Simulation summary

* Cr$_3$B$_2$ [P4/mbm, tetragonal]: WC DOS within ~0.4 eV of E$_F$ 0.797 states/eV per atom
* Ga$_4$AlSb$_5$(100) slab [I-4, tetragonal], 4.8 Å thick: WC (remark: doubtful: it includes the strain energy of another functional's geometry) surface energy γ 0.80 J/m2
* Ca6IrAg5 [Cmmm]: MACE-MPA-0 (machine-learned potential) Hill-averaged shear modulus G$_H$ 17.28 GPa, Hill Young's modulus E$_H$ 44.84 GPa, ν (Hill average) 0.297, longitudinal sound velocity v$_l$ (polycrystalline) 3.304 km s⁻¹, polycrystalline shear wave velocity 1.775 km s⁻¹, Debye temperature from elastic constants 203.1 K
* ScZrN$_2$(11-20) slab [R-3m, rhombohedral], 11.2 Å thick: r2SCAN meta-GGA surface energy γ 2.98 J/m2